Computed values

| formula | symmetry | system | functional | remark | result |
|---|---|---|---|---|---|
| polar orthorhombic HfO2 | Pca21 | C_O center, on the O site with 4 Hf neighbours at a mean 2.18 Å, net spin 0 μB at charge +2 and 1 μB at charge +1, in a metastable form at charge +2 | HSE06 | such energies were too low in their lab check | vertical photoluminescence energy for electron capture at charge +2 1.99 eV; E_abs for electron photoemission to the conduction band from q = +1 (vertical) 4.79 eV; vertical optical emission energy, defect to valence band, charge +1 before capture 1.29 eV; vertical excitation energy from the VBM to the defect level, initial charge state +2 4.10 eV |
| Ni3Si (nickel silicide) | Pm-3m | vacancy-mediated migration of La, on Ni's site, paired with a vacancy of Ni | optB86b-vdW on r2SCAN geometries | not checked against measurements; an upper bound; activation energies built on it missed their lab check | 3D migration barrier 2.41 eV; highest saddle-point energy for solute jumps, relative to the most stable solute–vacancy pair 2.21 eV |
| reaction Rh(hfac)(CO)2* + H* → Rh(CO)2* + Hhfac* on Rh(100) | - | Hhfac: hexafluoroacetylacetone (enol), hfac: hexafluoroacetylacetonate | harmonic transition-state theory on optB88-vdW//rev-vdW-DF2 | the same calculation in rev-vdW-DF2 missed its lab check on barriers | log₁₀(k1/s⁻¹), forward step, per site with θ = 1 for each adsorbed reactant, T = 200 °C -1.8; log₁₀(k1/s⁻¹), forward step, per site with θ = 1 for each adsorbed reactant, T = 300 °C 0.9; log₁₀(k1/s⁻¹), forward step, per site with θ = 1 for each adsorbed reactant, T = 400 °C 2.9; log10 of the backward rate constant in site⁻¹ s⁻¹ at 300 °C and unit coverages 2.7 |
| regular Si-O bond near the interface of nitrided SiO2 on Si(001) | - | 0.9 Å into the amorphous SiO2 from interface 1, total charge 0, reaction: among the atoms of Si-O + HF, a step that breaks F-H and forms Si-F and O-H | r²SCAN | one path at one site in one model; not checked against measurements | relative energy of the initial state (zero: separated neutral site and HF gas molecule) -0.27 eV; relative energy of the final state (zero: separated neutral site and HF gas molecule) 0.74 eV |
| α-Al2O3 | R-3c | Zr_Al–Zr_Al center, charge +1, spin 1/2, about D3 symmetry, nucleus: Al with 6 O at 1.84 to 1.97 Å, 3.27 Å from the atom with the most spin, mean of 6 alike | PBEsol on HSE06 geometries | the isotropic part lacks core polarization | ²⁷Al Fermi contact coupling A_iso 0.73 MHz; ²⁷Al dipolar hyperfine coupling b (A∥ = a_iso + 2b) 0.29 MHz |
| cassiterite (SnO2) | - | Li_i center, charge +1, no free-carrier scattering, averaged over directions | PBEsol (partly with r2SCAN force constants) + T-matrix and Boltzmann transport | the same calculation in r2SCAN missed its lab check on dopants that give free carriers; the defect's scattering is probably a little low | lattice thermal conductivity at 300 K for a defect concentration of 1 × 10¹⁷ cm⁻³ 38.4 W/m·K; κL at 300 K with 1 × 10¹⁸ defects/cm³ 38.3 W/m·K; phonon thermal conductivity at 300 K and a defect density of 1 × 10¹⁹ cm⁻³ 37.6 W/m·K; lattice heat conductivity for 1 × 10²⁰ defects per cubic centimetre at 300 K 32.9 W/m·K; lattice thermal conductivity κL (300 K, 1e21 defects/cm³) 19.3 W/m·K |
| a shorted capacitor of wurtzite Al0.67Sc0.33N (0001) between Pt(111) electrodes | - | 8 cation planes thick, ordered alloy with zigzag chains of the rarer cation, fcc Pt strained to fit the film, abrupt single-domain model, with Mo in place of the metal of the electrode's first plane at its top interface, polarized toward the top interface, at the interface that the polarization points toward | r2SCAN+rVV10 | not checked against measurements; an electrode reconstructed | out-of-plane separation Δz between the film's outermost cations and the electrode's terminating plane 2.60 Å; buckling of the first electrode layer 0.23 Å; net Bader charge on the half of the electrode adjacent to the interface -2.20 e/nm²; average Bader charge of the film's outermost N atoms -2.22 e; furthest extent of the film's nitrogen beyond its last cation layer towards the electrode -0.47 Å |
| periclase (MgO) | - | N_O–Li_Mg center, charge 0, spin 1, about C2v symmetry, nucleus: O with 6 Mg at 2.09 to 2.13 Å, 2.96 Å from the atom with the most spin, mean of 4 alike | HSE06 | - | isotropic hyperfine parameter a for ¹⁷O -2.32 MHz; anisotropic part b of the ¹⁷O hyperfine interaction (A∥ = a_iso + 2b) -2.82 MHz; Voronoi spin population of the atom 0.028 electrons; local s-channel spin population (PAW-sphere projection) 0.001 electrons; net p-electron spin within the atom's projector augmented-wave sphere 0.025 electrons |
| ordered Ga0.125Al0.875N | Cm | Gd_Al center, an ordered alloy, on the 2a site with 4 N neighbours at a mean 1.90 Å | DD-RSH-CAM | - | max. stable charge state q 1 e; lowest stable charge state q 0.00 e |
| Ag | Fm-3m | in tension along [211], other stresses relaxed | r²SCAN | past the first instability in r2SCAN | transverse strain along [01-1] at 10% tensile strain -2.7 %; transverse strain along [01-1] at 12.5% tensile strain -2.9 %; transverse strain along [01-1] at 15% tensile strain -3.2 %; transverse strain along [01-1] at 17.5% tensile strain -3.4 %; transverse strain along [01-1] at 20% tensile strain -3.5 % |
| gaseous Co(C2H4)2 | - | name: bis(ethylene)cobalt | binary-encounter-Bethe (BEB) theory on Hartree-Fock orbitals with an ωB97M-V threshold | not checked against measurements; its ionization threshold is unsure; spin-contaminated | rate coefficient for ionization by electron impact (Maxwell–Boltzmann distribution, k_BT_e = 2 eV) 8.8e-16 m³/s; rate coefficient for ionization by electron impact (Maxwell–Boltzmann distribution, k_BT_e = 3 eV) 4.7e-15 m³/s; rate coefficient for ionization by electron impact (Maxwell–Boltzmann distribution, k_BT_e = 5 eV) 2.3e-14 m³/s |
| Aurivillius-phase SrBi2Ta2O9 | Cmc21 | Ce on Ta's site | r2SCAN with HSE06 band edges | less sure for a partly filled d or f shell; the host's gap is unsure; not checked against measurements | (-/+) level relative to the valence band maximum 1.05 eV; (-/+) level's depth below the conduction band minimum 2.72 eV |
| layered hexagonal (held flat) ZnO with Na on 8.33% of the cation sites and Al on 8.33% of the cation sites | - | stress-free, one quasi-random Zn40Na4Al4O48 cell | r2SCAN+rVV10 | - | average effective coordination number of O 4.3; average first-shell bond length of O 2.010 Å |
| a-InGaZnO (In:Ga:Zn = 1:4:1) | - | In atom (neighbours O at 2.04, 2.07, 2.08 and 2.08 Å; nearest metal Ga at 3.37 Å; 4.01 Å from the defect) at an O vacancy with one H 2.2 Å away (charge 0; as H on metal; the missing O was bonded to 3 Ga; the metals nearest to the vacant site are Ga at 1.6 Å, Ga at 1.7 Å, Ga at 2.4 Å, Ga at 3.7 Å and Ga at 3.7 Å) | HSE06 on r2SCAN geometries | not checked against measurements; a learned potential made the glass; this method's Ga and In couplings were 30 to 70% too small in two measured radicals; the isotropic part lacks core polarization; this form is never the stable one in HSE06 | ¹¹⁵In Fermi contact hyperfine coupling 11.4 MHz; ¹¹⁵In hyperfine interaction along the principal axis of weakest coupling 11.1 MHz; A_mid(¹¹⁵In) (hyperfine principal value of intermediate magnitude) 11.3 MHz; principal value of A(¹¹⁵In) with the largest magnitude 11.7 MHz |
| α-cristobalite SiO2(101) with 4.9 OCH3 per nm² | - | O atom (in OH; bonded to H, and to C of the surface; accepting an H bond from O, donating an H bond to O) of reacted H2O (split into CH4O (with CH3 from the slab, with no bond to the surface) and H (on O)), coverage 0.61 per nm² | HSE06 ΔSCF on r2SCAN+rVV10 geometries | its lab check passed, but had no case like this; other products may be lower | O 1s binding energy (referenced to the vacuum level of the adsorbate-free surface, calibrated to one measured line) 537.68 eV; O 1s binding energy shift relative to the substrate peak 0.88 eV |
| alpha-Ge | - | S_Ge–C_Ge center, net spin 1 μB at charge +1 and 0 μB at charge 0 | HSE06 | such values missed their lab check | luminescence band width at 0 K for capture of an electron by the defect with charge +1 0.11 eV; emission linewidth at 0 K for hole capture by the 0 charge state 0.11 eV |
| gaseous AlH3(SMe2) | - | name: (dimethyl sulfide)trihydridoaluminium | binary-encounter-Bethe (BEB) theory on G0W0 levels//ωB97X-D3(BJ) | not checked against measurements | total cross section for ionization by electron impact at 100 eV 13.6 Å²; total cross section for ionization by electron impact at 200 eV 10.2 Å²; total cross section for ionization by electron impact at 500 eV 5.77 Å²; total cross section for ionization by electron impact at 1000 eV 3.43 Å² |
| ZnTe (F-43m) with Cu on 3.12% of the Zn sites (5.6×10²⁰ cm⁻³) | - | periodic array of neutral dopants, at the undoped r2SCAN+rVV10 lattice, no spin-orbit coupling | r²SCAN | not checked against measurements | valence band edge shift due to doping (lowest split component) -0.495 eV; spectral weight w of the lowest-lying state split from the VB edge 11 %; shift of the second-lowest VBM sublevel (doped − undoped) 0.142 eV; VBM spectral weight (second split component from the bottom) 87 % |
| wurtzite AlN | - | Au_Al center, charge +1, spin 3/2, about C3v symmetry, nucleus: Al with 4 N at 1.87 to 1.89 Å, 3.17 Å from the atom with the most spin, mean of 6 alike | HSE06 | the isotropic part lacks core polarization | smallest-magnitude principal component of A(²⁷Al) -2.83 MHz; intermediate-magnitude principal component of A(²⁷Al) -4.04 MHz; largest-magnitude principal value of the ²⁷Al hyperfine tensor -4.29 MHz |
| gas-phase dissociation S(OtBu)2 → S(OtBu) + OtBu | - | - | B2GP-PLYP-D3(BJ)//ωB97X-D3(BJ) | not checked against measurements | bond dissociation energy D_0 2.74 eV |
| a-InGaZnO (In:Ga:Zn = 3:1:2) | - | In atom (bonded to 5 O and 1 H; to 6 O without the defect; 2.08 Å from the defect) at an O vacancy holding two H (charge +2; as one H on metal and a hydroxyl; the missing O was bonded to 1 In and 2 Zn; nearest metals Zn at 1.9 Å, Zn at 2.0 Å, In at 2.1 Å, In at 3.3 Å and Ga at 3.4 Å) | r²SCAN | such values missed their lab check, which had only other elements; a learned potential made the glass; the sign means little, as η is near 1 | ¹¹⁵In nuclear quadrupole coupling constant (C_Q) 39 MHz; electric field gradient asymmetry parameter 0.96 |
| monoclinic ZrO2 | - | Ga_Zr center, charge +1, spin 1, about C1 symmetry, nucleus: Zr with 7 O at 2.06 to 2.27 Å, 3.72 Å from the atom with the most spin | r2SCAN on HSE06 geometries | a lower, rearranged state exists; the sign means little, as η is near 1 | ⁹¹Zr nuclear quadrupole coupling constant (NQCC) 37.5 MHz |
| short-circuited Mo(110)/Pca2_1-HfO2(001)/Mo(110) heterostructure | - | 8 cation planes thick, bcc Mo strained to fit the film, abrupt single-domain model, polarization counted from cubic fluorite, with 1/2 N added for each outermost cation at its top interface, polarized toward the top interface | LDA on r2SCAN+rVV10 geometries | not checked against measurements; includes any change in the interface's reconstruction | energy relative to the stoichiometric interface (N2 reference at 0 K, uncorrected) -2.50 eV per N added |
| tetragonal (P42/nmc) Hf0.5Zr0.5O2 with Sc on 6.25% of the cation sites and P on 6.25% of the cation sites | - | stress-free, one quasi-random Hf14Zr14Sc2P2O64 cell | HSE06 on r2SCAN+rVV10 geometries | not checked against measurements; the tetragonal cell is distorted, and is tetragonal only on average | highest occupied state relative to that of the ferroelectric Pca2_1 phase (anion alignment) -0.24 eV; conduction band minimum relative to that of the polar Pca21 phase (aligned at the anions) 0.20 eV |